HSE06 (with PBE's spin-orbit coupling added) gives Au3IrI6 (P312, #149) (gap: HSE06, wavelength: 589, thickness: 500) a computed direct–fundamental bandgap difference ΔEg with spin-orbit coupling (SOC) of 0.27 eV.